First-principles data

crystal & symmetry & system & theory & remark & result \\
\hline
intermetallic SrRh$_2$Ga$_2$(1 0 0) surface & I4/mmm & 8.6 Å film & DFT (PBEsol) & - & density of electronic states g(E) within roughly 0.2 eV on either side of the Fermi level 0.431 states/eV per atom \\
LaRhCuZn & R3m & (11-20) surface, 6.4 Å film & hybrid DFT (HSE06) & - & density of electronic states g(E) within roughly 0.2 eV on either side of the Fermi level 0.374 states/eV per atom \\
calcium copper germanide CaCu$_2$Ge & P6$_3$/mmc & (10$\bar{1}$0) surface, 3.6 Å film & r²SCAN+SOC & doubtful & density of electronic states g(E) within roughly 0.2 eV on either side of the Fermi level 0.336 states/eV per atom \\
intermetallic Ca$_3$Y(0 0 1) surface & P4/nmm & 21.5 Å film & DFT (r2SCAN) & - & density of electronic states g(E) within roughly 0.2 eV on either side of the Fermi level 1.244 states/eV per atom \\
RhPdAs & P-62m & (10-10) surface, 5.6 Å film & r²SCAN+D3(BJ) & - & density of electronic states g(E) within roughly 0.2 eV on either side of the Fermi level 0.413 states/eV per atom \\
Ir3Co & I4/mmm & (100) surface, 5.6 Å film & hybrid DFT (HSE06) & doubtful & density of electronic states g(E) within roughly 0.2 eV on either side of the Fermi level 0.629 states/eV per atom \\
Si$_3$CSn$_2$(0 1 0) surface & Cm & 5.8 Å film & DFT (r2SCAN) & - & density of electronic states g(E) within roughly 0.2 eV on either side of the Fermi level 0.336 states/eV per atom \\
intermetallic HfZrAg$_2$ & - & (110)-oriented film, about 7 Å thick & DFT (r2SCAN) & - & density of electronic states g(E) within roughly 0.2 eV on either side of the Fermi level 0.811 states/eV per atom \\
intermetallic V$_5$MoMn$_4$ & P4/mmm & - & HISS & - & density of electronic states g(E) within roughly 0.2 eV on either side of the Fermi level 0.334 states/eV per atom \\
ZrVS$_2$Se$_2$ & P2/m & 2D form, 2 layers & rev-vdW-DF2 & - & density of electronic states g(E) within roughly 0.2 eV on either side of the Fermi level 0.535 states/eV per atom; near-E$_F$ spin polarization 74.75 %; maximum local spin moment 1.056 μB \\
intermetallic La$_3$Zn$_2$Sn$_2$ & Immm & - & DFT (r2SCAN) & - & density of electronic states g(E) within roughly 0.2 eV on either side of the Fermi level 0.715 states/eV per atom \\
magnesium tin antimonide MgSn$_2$Sb$_2$ & Cmc2$_1$ & - & r²SCAN+SOC & doubtful & density of electronic states g(E) within roughly 0.2 eV on either side of the Fermi level 0.165 states/eV per atom \\
intermetallic TiRu$_2$Ni$_3$Al$_4$(1 1 0) surface & P4mm & 8.4 Å film & DFT (PBEsol) & doubtful & density of electronic states g(E) within roughly 0.2 eV on either side of the Fermi level 0.631 states/eV per atom \\
Sc4FeRh3 & I4/mmm & (100) surface, 4.5 Å film & DFT (r2SCAN) & - & density of electronic states g(E) within roughly 0.2 eV on either side of the Fermi level 0.836 states/eV per atom; near-E$_F$ spin polarization -16.64 %; maximum local spin moment 2.837 μB \\
intermetallic SrMgPd$_2$Ga(1 0 0) surface & I$\bar{4}$m2 & 4.2 Å film & mBEEF & doubtful & density of electronic states g(E) within roughly 0.2 eV on either side of the Fermi level 0.448 states/eV per atom \\
Bi2 Ir1 & C2/m & (001) slab, 11.4 Å slab & vdW-DF & - & density of electronic states g(E) within roughly 0.2 eV on either side of the Fermi level 0.533 states/eV per atom \\
intermetallic Ta$_3$V$_2$Mo$_3$ & Immm & - & r²SCAN+SOC & - & density of electronic states g(E) within roughly 0.2 eV on either side of the Fermi level 0.821 states/eV per atom \\
intermetallic Ba$_5$Zn$_4$Ga(1 1 0) surface & P4/mmm & 11.3 Å film & DFT (LDA) & - & density of electronic states g(E) within roughly 0.2 eV on either side of the Fermi level 0.749 states/eV per atom \\
intermetallic RuZn$_3$(1 0 0) surface & I4/mmm & 9.3 Å film & DFT (PBEsol) & - & density of electronic states g(E) within roughly 0.2 eV on either side of the Fermi level 0.687 states/eV per atom \\
Mg2Rh2Si & P4/mbm & (100) surface, 9.1 Å film & DFT (LDA) & - & density of electronic states g(E) within roughly 0.2 eV on either side of the Fermi level 0.545 states/eV per atom \\
intermetallic TaNb$_2$W$_2$Mo & Cmmm & - & optPBE-vdW & - & density of electronic states g(E) within roughly 0.2 eV on either side of the Fermi level 0.688 states/eV per atom \\
magnesium yttrium nickel silicide MgYNi$_2$Si$_2$ & P$\bar{3}$m1 & (10$\bar{1}$0) surface, 10.5 Å film & hybrid DFT (HSE06) & - & density of electronic states g(E) within roughly 0.2 eV on either side of the Fermi level 0.491 states/eV per atom \\
tungsten molybdenum germanide WMoGe$_4$ & - & (110)-oriented film, about 9 Å thick & hybrid DFT (HSE06) & - & density of electronic states g(E) within roughly 0.2 eV on either side of the Fermi level 0.420 states/eV per atom \\
strontium mononitride(0 0 1) surface & C2/m & 19.9 Å film & r²SCAN+D3(BJ) & - & density of electronic states g(E) within roughly 0.2 eV on either side of the Fermi level 0.574 states/eV per atom \\
intermetallic SrLaAu$_3$(0 0 1) surface & Cmcm & 4.6 Å film & DFT (PBEsol) & - & density of electronic states g(E) within roughly 0.2 eV on either side of the Fermi level 0.679 states/eV per atom \\
intermetallic Ta$_5$Nb$_4$Pt & - & (110)-oriented film, about 9 Å thick ({110} on the underlying cubic axes), with Hf for the outermost Nb & DFT (PBEsol) & - & density of electronic states g(E) within roughly 0.2 eV on either side of the Fermi level 1.297 states/eV per atom \\
intermetallic Hf$_2$MnIn & P4/mmm & - & DFT (r2SCAN) & - & density of electronic states g(E) within roughly 0.2 eV on either side of the Fermi level 0.318 states/eV per atom; mean Fermi speed 3.356 10⁵ m/s \\
hafnium selenide Hf$_5$Se$_4$ & I4/m & - & DFT (r2SCAN) & - & density of electronic states g(E) within roughly 0.2 eV on either side of the Fermi level 0.429 states/eV per atom \\
zirconium titanium germanide ZrTi$_3$Ge$_2$ & I4mm & (1 0 0) surface, 3.7 Å film & DFT (r2SCAN) & - & density of electronic states g(E) within roughly 0.2 eV on either side of the Fermi level 1.287 states/eV per atom \\
intermetallic La$_3$Pt$_2$NiSn$_3$ & P$\bar{6}$2m & - & r²SCAN+rVV10 & - & density of electronic states g(E) within roughly 0.2 eV on either side of the Fermi level 0.341 states/eV per atom \\
intermetallic Mg$_2$Y$_3$Ag & P4/mmm & - & hybrid DFT (HSE06) & - & density of electronic states g(E) within roughly 0.2 eV on either side of the Fermi level 0.739 states/eV per atom \\
tantalum manganese germanide TaMn$_2$Ge & Fm$\bar{3}$m & - & DFT (LDA) & - & density of electronic states g(E) within roughly 0.2 eV on either side of the Fermi level 0.933 states/eV per atom; mean Fermi speed 1.877 10⁵ m/s; near-E$_F$ spin polarization -64.07 %; maximum local spin moment 0.560 μB \\